| Compound | Symmetry | System | Method | Remark | Interatomic distance of the most elongated Zr-N neighbor pair at 14% strain in compression [Å] | Interatomic distance of the most elongated Zr-N neighbor pair at 16% strain in compression [Å] | Interatomic distance of the most elongated Zr-N neighbor pair at 18% strain in compression [Å] | Interatomic distance of the most elongated Zr-N neighbor pair at 20% strain in compression [Å] | Interatomic distance of the most elongated Zr-N neighbor pair at 22% strain in compression [Å] | Interatomic distance of the most elongated Zr-N neighbor pair at 23% strain in compression [Å] |
|---|---|---|---|---|---|---|---|---|---|---|
| ZrN | No. 225 | [100] compression with full transverse and shear relaxation | r²SCAN | past the first instability in r2SCAN | 2.367 | 2.382 | 2.403 | 2.426 | 2.458 | 2.499 |